Calculated properties

1. AuGaOTe (space group R3m), pressurized to 2 GPa: DFT-LDA V/N 17.2 A^3/atom
2. Cu<sub>3</sub>In<sub>2</sub>AlO<sub>6</sub> (copper indium aluminum oxide) (space group C2/m), +1.5% isotropic strain within the (010) plane: DFT (PBEsol) unit-cell parameter a 15.11 Å, lattice parameter b 3.085 Å, unit-cell parameter c 6.852 Å, density 5.974 g cm⁻³, average nearest-neighbor distance 1.925 Å, shortest In–neighbor distance in the first coordination shell 2.164 Å
3. Ti2CoAl (space group P4/mmm): DFT-LDA calculated band gap E<sub>g</sub> 0.00 eV
4. CuAu-ordered GaAlN<sub>2</sub>, uniaxial ε_[001] = -3%, ε<sub>⊥</sub> = 0: DFT (PBEsol) ΔE vs. the undeformed cell 8.678 meV atom⁻¹, uniaxial stress σ (positive in tension) -8.375 GPa
5. tetragonal lead titanate: DFT (PBE) energy difference ΔE with respect to the Pm-3m phase -43.78 meV atom⁻¹
6. TaNbO<sub>5</sub> (tantalum niobium oxide) (space group I4mm): LDA+U calculated direct band gap 1.096 eV
7. Cd₆SeSTe₄ (space group P3), +1.2% uniaxial strain along [1-100]: Stillinger-Weber (force field) ΔE vs. the undeformed cell 0.871 meV atom⁻¹, uniaxial stress σ (positive in tension) 0.742 GPa
8. WAl4 (space group I4/m), -2.4% biaxial strain in the (100) plane: DFT (PBE) unit-cell parameter c 3.499 Å
9. TaTiSi<sub>2</sub> (tantalum titanium silicide) (space group Cmmm), -1% isotropic strain within the (001) plane: PET-OMat-S (machine-learned potential) V/N 15.3 A^3/atom
10. Zn<sub>2</sub>SeTe (space group Amm2): DFT-LDA calculated band gap E<sub>g</sub> 0.00 eV; vs observed: ZnSe0.5Te0.5 (alloy, F-43m): band gap = 2.3 eV
11. GaSn3 (space group Fm-3m): WC (remark: doubtful) Fermi-surface average of v<sub>F</sub> 9.191 10⁵ m/s
12. SnSiO4 (space group P63mc): rigid-ion Morse (force field) (remark: without LO-TO splitting) highest phonon wavenumber at q = 0 (without LO–TO splitting) 1031 1/cm
13. half-Heusler HoPtSb: DFT (PBEsol) unit-cell parameter a 6.535 Å, density 11.47 g cm⁻³, average nearest-neighbor distance 2.830 Å
14. zinc-blende SiGe, pressurized to 4 GPa: r2SCAN meta-GGA V/N 20.4 A^3/atom
15. In<sub>2</sub>Ga<sub>5</sub>AlP<sub>8</sub> (indium gallium aluminum phosphide) (space group P3m1), uniaxial ε_[1-100] = +3%, ε<sub>⊥</sub> = 0: GFN1-xTB (tight binding) ΔE vs. the undeformed cell 7.335 meV atom⁻¹, uniaxial stress σ (positive in tension) 3.319 GPa
16. intermetallic Fe<sub>2</sub>CoPd<sub>2</sub> (space group I4mm), at the lattice parameters of Fe<sub>2</sub>CoNi<sub>2</sub>: DFT (PBEsol) density of states within about 0.2 eV of the Fermi energy 0.970 states/eV per atom, spin polarization near E<sub>F</sub> -42.65 %, maximum local spin moment 2.791 μB